Compound; Case; Method; Theoretical band gap Eg [eV]
Co3Ni2Pt; thin film exposing the (100) face, approximately 11 Å thick, indexed in the ordered unit cell, with Pd on the outermost Ni sites; r²SCAN; 0.00